Relaxed structures from a DFT study of the aqueous equilibrium [Ga(H2O)6]³⁺ + C8H4O4²⁻ ⇌ [Ga(C8H4O4)(H2O)4]⁺ + 2 H2O; ligand, in any protonation state: phthalate

They can include metastable forms and fragments. Learned potentials proposed many of the starting structures.

A dissolved species (8 C, 1 Ga, 14 H and 9 O atoms, charge +1, singlet), relaxed in B3LYP-D4 in a continuum of water:
32
pbc="F F F"
Ga 1.978 0.091 -1.448
O 0.821 -0.932 2.112
C -0.208 -1.239 1.535
O -0.262 -2.398 0.873
C -1.452 -0.402 1.58
C -2.495 -0.786 2.429
C -3.623 0.031 2.557
C -3.709 1.23 1.844
C -2.667 1.615 0.998
C -1.537 0.802 0.851
C -0.444 1.191 -0.093
O 0.253 0.199 -0.532
O -0.253 2.382 -0.401
H -2.417 -1.714 2.999
H -4.436 -0.273 3.221
H -4.591 1.865 1.944
H -2.731 2.544 0.428
O 1.656 -1.96 -1.307
O 2.085 2.122 -1.504
O 0.878 0.093 -3.217
O 3.611 -0.07 -2.31
O 2.786 0.135 0.451
H -0.014 -0.29 -3.157
H 2.218 -0.294 1.13
H 1.195 2.454 -1.172
H 1.051 -2.243 -0.591
H 3.769 -0.969 -2.631
H 2.219 2.484 -2.396
H 2.465 -2.489 -1.202
H 3.663 -0.279 0.514
H 1.32 -0.36 -3.955
H -1.129 -2.541 0.45

A dissolved species (8 C, 1 Ga, 12 H and 8 O atoms, charge +1, singlet), relaxed in B3LYP-D4 in a continuum of water:
29
pbc="F F F"
Ga -0.608 -0.739 1.392
O 0.523 -1.793 0.264
C 1.006 -1.591 -0.926
O 1.619 -2.477 -1.526
C 0.874 -0.227 -1.557
C 2.061 0.327 -2.063
C 2.072 1.588 -2.658
C 0.877 2.299 -2.798
C -0.316 1.741 -2.339
C -0.334 0.491 -1.697
C -1.69 0.015 -1.238
O -1.857 -0.321 0.007
O -2.632 0.018 -2.034
H 2.989 -0.241 -1.973
H 3.012 2.01 -3.022
H 0.87 3.283 -3.271
H -1.255 2.282 -2.467
O -1.731 -2.392 1.804
O -1.762 0.315 2.705
O 0.486 0.984 1.397
O 0.52 -1.344 2.969
H -2.54 -0.149 3.06
H -1.877 -2.599 2.743
H 1.411 0.902 1.106
H 1.375 -1.743 2.729
H 0.109 1.73 0.897
H -2.604 -2.406 1.375
H 0.709 -0.679 3.655
H -1.309 0.717 3.467

A dissolved species (8 C, 1 Ga, 12 H and 8 O atoms, charge +1, singlet), relaxed in B3LYP-D4 in a continuum of water:
29
pbc="F F F"
Ga -0.196 0.643 2.498
O 2.888 -0.925 -1.194
C 1.584 -1.091 -1.019
O 1.123 -1.768 -0.105
C 0.745 -0.421 -2.047
C 1.181 -0.394 -3.379
C 0.357 0.123 -4.381
C -0.909 0.615 -4.057
C -1.35 0.598 -2.73
C -0.529 0.094 -1.718
C -1.008 0.194 -0.3
O -0.17 0.692 0.539
O -2.172 -0.153 -0.012
H 2.158 -0.808 -3.634
H 0.704 0.132 -5.417
H -1.558 1.02 -4.837
H -2.329 1.004 -2.471
O -0.243 0.255 4.538
O -2.132 0.381 2.467
O 0.749 -1.074 2.427
O 0.603 2.265 2.692
H 3.381 -1.439 -0.525
H -0.627 -0.599 4.805
H -0.687 0.932 5.078
H -2.37 0.098 1.512
H -2.509 -0.254 3.101
H 1.494 -1.216 3.037
H 1.015 -1.381 1.518
H 0.805 2.475 3.615

A dissolved species (8 C, 1 Ga, 14 H and 9 O atoms, charge +1, singlet), relaxed in B3LYP-D4 in a continuum of water:
32
pbc="F F F"
Ga 2.001 0.064 -1.429
O 0.854 -0.855 2.159
C -0.173 -1.18 1.587
O -0.221 -2.357 0.956
C -1.422 -0.35 1.613
C -2.455 -0.714 2.481
C -3.589 0.097 2.591
C -3.69 1.271 1.84
C -2.658 1.636 0.973
C -1.523 0.828 0.843
C -0.441 1.192 -0.124
O 0.281 0.194 -0.506
O -0.284 2.367 -0.504
H -2.366 -1.623 3.08
H -4.395 -0.192 3.27
H -4.576 1.903 1.926
H -2.734 2.545 0.373
O 1.821 -1.989 -1.117
O 2.043 2.089 -1.625
O 0.88 -0.102 -3.178
O 3.622 -0.082 -2.317
O 2.804 0.206 0.462
H 1.337 -0.561 -3.904
H 2.243 -0.202 1.16
H 1.15 2.421 -1.302
H 1.667 -2.51 -1.924
H 3.926 -1 -2.355
H 2.157 2.394 -2.54
H 1.123 -2.255 -0.484
H 3.688 -0.189 0.546
H 0.015 -0.536 -3.08
H -1.085 -2.509 0.53

A dissolved species (8 C, 1 Ga, 12 H and 8 O atoms, charge +1, singlet), relaxed in B3LYP-D4 in a continuum of water:
29
pbc="F F F"
Ga -0.611 -0.741 1.392
O 0.522 -1.796 0.264
C 0.996 -1.598 -0.929
O 1.603 -2.486 -1.533
C 0.865 -0.233 -1.56
C 2.053 0.32 -2.067
C 2.065 1.581 -2.661
C 0.87 2.293 -2.798
C -0.323 1.736 -2.339
C -0.342 0.487 -1.699
C -1.698 0.011 -1.238
O -1.862 -0.332 0.005
O -2.642 0.021 -2.031
H 2.98 -0.25 -1.979
H 3.005 2.002 -3.025
H 0.864 3.279 -3.27
H -1.261 2.279 -2.466
O -1.734 -2.39 1.812
O -1.759 0.302 2.714
O 0.478 0.987 1.382
O 0.532 -1.343 2.961
H -2.432 -0.206 3.2
H -1.853 -2.616 2.751
H 1.398 0.907 1.076
H 1.398 -1.714 2.712
H 0.093 1.735 0.892
H -2.619 -2.396 1.407
H 0.702 -0.681 3.653
H -1.29 0.843 3.374

A dissolved species with 12 outer waters (8 C, 1 Ga, 38 H and 21 O atoms, charge +1, singlet), relaxed in B3LYP-D4 in a continuum of water:
68
pbc="F F F"
Ga 0.309 0.424 -0.348
O -1.534 -1.627 3.309
C -2.2 -1.569 2.283
O -1.901 -2.336 1.25
C -3.444 -0.731 2.207
C -4.588 -1.251 2.825
C -5.779 -0.52 2.828
C -5.828 0.739 2.223
C -4.688 1.26 1.612
C -3.487 0.535 1.591
C -2.293 1.122 0.904
O -1.225 0.403 0.917
O -2.378 2.239 0.354
H -4.544 -2.232 3.303
H -6.667 -0.937 3.309
H -6.756 1.315 2.227
H -4.717 2.243 1.14
O 0.483 -1.587 0.026
O 0.007 2.406 -0.64
O -1.061 0.047 -1.83
O 1.778 0.358 -1.563
O 1.53 0.742 1.239
H -0.625 -0.299 -2.644
H 1.293 0.208 2.049
H -0.936 2.555 -0.326
H 0.544 -2.16 -0.789
H 2.539 -0.062 -1.121
H 0.063 2.706 -1.597
H -0.267 -1.944 0.546
H 2.44 0.399 0.972
H -1.766 -0.605 -1.57
H -2.428 -2.115 0.405
O 3.397 -2.235 2.393
H 3.157 -3.115 2.067
H 2.56 -1.856 2.746
O -2.096 -3.847 -2.49
H -1.124 -3.685 -2.403
H -2.25 -4.707 -2.07
O 3.763 -0.358 0.404
H 4.537 0.243 0.539
H 3.803 -1.073 1.083
O 2.876 2.457 -2.716
H 2.487 1.636 -2.285
H 3.448 2.137 -3.43
O 4.113 3.523 -0.448
H 3.737 3.175 -1.289
H 3.333 3.588 0.153
O 5.666 1.577 0.657
H 5.142 2.308 0.231
H 6.46 1.483 0.11
O -2.91 -1.771 -1.044
H -2.722 -2.579 -1.605
H -3.85 -1.559 -1.155
O 1.842 3.558 1.176
H 1.161 3.459 0.479
H 1.885 2.641 1.511
O 0.533 -3.099 -2.193
H 0.695 -2.408 -2.886
H 1.251 -3.744 -2.28
O 0.763 -0.86 -3.65
H 1.057 -0.587 -4.531
H 1.322 -0.373 -2.974
O 1.132 -0.872 3.329
H 0.223 -1.246 3.339
H 1.261 -0.484 4.208
O 0.312 3.252 -3.128
H -0.112 2.666 -3.773
H 1.275 3.029 -3.168

A dissolved species with 12 outer waters (8 C, 1 Ga, 36 H and 20 O atoms, charge +1, singlet), relaxed in B3LYP-D4 in a continuum of water:
65
pbc="F F F"
Ga -0.076 0.633 0.306
O 0.684 -0.391 -1.185
C 0.498 -0.05 -2.424
O 0.056 -0.841 -3.265
C 0.943 1.32 -2.886
C 2.073 1.33 -3.715
C 2.575 2.528 -4.227
C 1.932 3.735 -3.938
C 0.795 3.731 -3.131
C 0.294 2.539 -2.587
C -0.906 2.621 -1.694
O -1.182 1.593 -0.958
O -1.618 3.638 -1.664
H 2.567 0.386 -3.957
H 3.465 2.515 -4.86
H 2.313 4.675 -4.341
H 0.283 4.667 -2.901
O -1.6 -0.66 0.481
O -0.848 1.778 1.805
O 1.499 1.908 0.196
O 0.945 -0.474 1.621
H -1.671 2.273 1.536
H -1.575 -1.3 1.259
H 2.34 1.416 0.368
H 1.928 -0.318 1.569
H 1.465 2.668 0.842
H -2.496 -0.203 0.514
H 0.633 -0.358 2.55
H -1.02 1.244 2.622
O 3.427 0.13 0.924
H 4.168 0.326 1.516
H 3.719 -0.617 0.332
O 3.989 -1.941 -0.707
H 3.14 -2.446 -0.67
H 4.666 -2.551 -0.377
O -0.702 -0.07 3.747
H -1.131 -0.929 3.504
H -0.636 -0.044 4.713
O -0.357 -4.637 -1.675
H -0.22 -4.932 -2.588
H -0.979 -3.869 -1.745
O 0.661 -3.802 1.998
H 0.991 -3.451 1.132
H 1.368 -3.611 2.633
O -1.543 -2.31 2.519
H -2.34 -2.885 2.605
H -0.762 -2.906 2.374
O -3.933 0.584 0.519
H -3.703 1.534 0.646
H -4.486 0.349 1.279
O 1.457 -2.947 -0.484
H 0.941 -3.61 -1.003
H 1.076 -2.075 -0.736
O 1.061 3.855 1.961
H 1.656 3.9 2.725
H 0.312 3.296 2.249
O -2.913 3.146 0.785
H -3.315 3.931 1.188
H -2.552 3.426 -0.092
O -1.858 -2.346 -1.847
H -1.215 -1.883 -2.428
H -1.806 -1.836 -1.012
O -3.777 -3.894 2.731
H -4.387 -3.604 3.428
H -4.312 -3.884 1.921
